Computed values

Crystal & System & Theory & ⁶⁹Ga nuclear quadrupole coupling eQV_zz/h [MHz] & Local spin population from Voronoi analysis [electrons] \\
\hline
alpha-GaN & Zn_Ga-F_i associate, charge -1, spin 1/2, about Cs symmetry, nucleus: Ga with 4 N at 1.89 to 1.96 Å, 1.89 Å from the atom with the most spin & DD-PBE0 on HSE06 geometries & 18.8 & -0.002 \\